First-principles data

Q: What does r²SCAN give for antiperovskite IrMn3N (remark: metallic, and in good metals electrons carry most of the heat)?
A: The ratio of bulk to shear moduli (K/G) is 1.65, the speed of sound (longitudinal) is 5.57 km/s, the v_t is 3.22 km/s, the v_m is 3.58 km/s, the Debye temperature T_D is 463 K and the κ_min is 1.3 W/mK.

Task: estimate the r²SCAN result for Li4InRh3O8 (R-3m).
Answer: E above hull 15 meV atom⁻¹, atomisation energy per atom 4.53 eV/atom and crystallographic density D_x 6.17 g/cm3

Task: estimate the r²SCAN result for Al7AuCa2 (P-4m2).
Answer: DOS at the Fermi level (SOC included) 0.20 per eV per atom

Q: What does r²SCAN give for IrNi3Y2Ge4 (P-4m2)?
A: The shortest Ni–Ge distance is 2.32 angstrom, the shortest Ir–Ge distance is 2.45 angstrom and the shortest Y–Ge distance is 3.09 angstrom.

Q: What does r²SCAN give for Mo2KO6F (C2/c)?
A: The E_f is -2.27 eV/atom.

Task: estimate the r2SCAN+rVV10 result for UMgRbTe3 (P2_1/m).
Answer: magnetic moment at the U site 2.80 μ_B

Task: estimate the r²SCAN result for TaZr3Mg2N6 (C2/m).
Answer: imaginary part of the interband dielectric function at 3 eV 3.8 and imaginary part of the interband dielectric function at 5 eV 4.0

Q: What does r2SCAN+U give for URb2I4Cl2 (C2/m)?
A: The effective DOS N_v (T = 300 K) is 2.5e+19 cm⁻³, the splitting between the top valence band and the next same-spin band is 0.27 eV and the energy spacing ΔE between the α- and β-spin valence-band tops is 0.42 eV.

Task: estimate the r2SCAN+U result for MoAgNaCl6 (P-31c).
Answer: m_n* parallel to the (001) plane 4.0 m0 and electron effective mass m_e* along the c direction 3.3 m0

Q: What does r²SCAN give for RuPdO4 (P2_1/c)?
A: The calculated E_gap is 0.13 eV.

Q: What does r²SCAN give for InIrZr6 (R-3)?
A: The unscreened intraband plasma energy is 3.11 eV, the lowest of the three principal unscreened plasma energies is 2.79 eV, the lowest plasmon energy ħω_pl is 15.87 eV, the LSPR quality factor −ε′/ε″ (λ = 633 nm) is 0.18, the solar energy absorption of an opaque layer is 39 % and the fraction of daylight transmitted by a 10-nm-thick film is 21 %.

Task: estimate the r²SCAN result for MnBeTlS3 (Cmcm).
Answer: effective hole mass along the crystallographic c axis 0.70 m0, effective mass of holes in the a direction 1.7 m0 and hole effective mass along b 13 m0

Q: What does r²SCAN give for PtYBa2O6 (Fm-3m)?
A: The magnetisation μ_0M is 0.080 T and the spin polarisation at the Fermi level is -97 %.

Q: What does r²SCAN give for BaCaAg4 (P6/mmm)?
A: The E_f is -0.28 eV/atom.

Q: What does r²SCAN give for VNb3Ta4 (P4/mmm)?
A: The mean atomic volume is 17.6 Å³ per atom.

Q: What does r²SCAN give for Sn8RhCa2 (P4/mmm)?
A: The bulk modulus B is 60 GPa.

Task: estimate the r²SCAN result for Ga9Ir3Ca2 (C2/c).
Answer: ρλ product along the least favorable axis 50.4 ×10⁻¹⁶ Ω m²

Q: What does r²SCAN give for Pd12Ca2P7 (P-3)?
A: The unscreened intraband plasma energy is 2.58 eV, the lowest of the three principal unscreened plasma energies is 2.32 eV, the lowest plasmon energy ħω_pl is 16.62 eV, the LSPR quality factor −ε′/ε″ (λ = 633 nm) is 0.23, the solar energy absorption of an opaque layer is 44 % and the fraction of daylight transmitted by a 10-nm-thick film is 33 %.

Q: What does r²SCAN give for IrAgF5 (C2/c)?
A: The largest on-site spin moment (sphere-integrated) is 0.46 μ_B and the energy change from the most favourable altermagnetic order to the most favourable competing order is -2.9 meV per magnetic atom.

Task: estimate the r²SCAN result for Pt2PdSr2 (C2/c).
Answer: electric field gradient V_zz at Sr 5.72 ×10²¹ V/m², η of the EFG at Sr 0.65, modulus of the strontium nuclear quadrupole coupling e²Qq/h 42.2 MHz, max. NQR freq. (Sr) 6.79 MHz, electric field gradient V_zz at Pd -7.11 ×10²¹ V/m² and η of the EFG at Pd 0.26

Task: estimate the r2SCAN+rVV10 result for ScHgRbTe3 (Cmcm).
Answer: number of electrons in occupied 5s states per Te atom 1.8, centroid of the occupied Te 5s PDOS (E_VBM = 0) -11.03 eV, number of electrons in occupied 5p states per Te atom 4.8 and centroid of the occupied Te 5p PDOS (E_VBM = 0) -2.28 eV

Q: What does r²SCAN give for AgCsSiF6 (P312)?
A: The calculated E_gap is 3.93 eV.

Task: estimate the r²SCAN result for Ir9Y2Sr (R-3m).
Answer: strontium 4d density of states at the Fermi energy per eV per strontium atom 0.31, yttrium 4d density of states at the Fermi energy per eV per yttrium atom 0.25 and iridium 5d density of states at the Fermi energy per eV per iridium atom 1.05

Task: estimate the r²SCAN result for Sr3Ca12Zn (P4/mmm).
Answer: imaginary part of the interband dielectric function at 3 eV 2.5 and imaginary part of the interband dielectric function at 5 eV 2.7

Task: estimate the r2SCAN+rVV10 result for SnPu3Rb3Se8 (R-3m).
Answer: E_f -1.52 eV/atom

Q: What does r2SCAN+U give for W17O47 (P2/m)?
A: The average net Bader charge per W atom is 3.11 e and the average net Bader charge per O atom is -1.12 e.

Task: estimate the r2SCAN+rVV10 result for Tl3Bi2TiTe6 (C2/m).
Answer: shortest Ti–Te distance 2.88 angstrom, shortest Bi–Te distance 3.12 angstrom and shortest Tl–Te distance 3.34 angstrom

Task: estimate the r2SCAN+rVV10 result for GaCd2AgTe4 (I-42m).
Answer: energy separation ΔE to the next valence band 0.03 eV

Task: estimate the r²SCAN result for In3Au2Pd3 (P6_3/mcm).
Answer: E_f -0.37 eV/atom

Task: estimate the r2SCAN+rVV10 result for AcCsSeS (R3m).
Answer: mean atomic volume 36.4 Å³ per atom

Q: What does HSE06 give for AgFeCr4Se8 (F-43m)?
A: The calculated E_gap is 0.65 eV.

Task: estimate the r2SCAN shifted to the HSE06 gap result for RuO5S (C2/c).
Answer: photon energy at which the direct absorption coefficient reaches 10 μm⁻¹ 2.33 eV, direct absorption coefficient at 589 nm 0.00 per μm and ideal solar conversion efficiency of a 0.5 micron thick PV cell without phonon-assisted absorption 15.3 %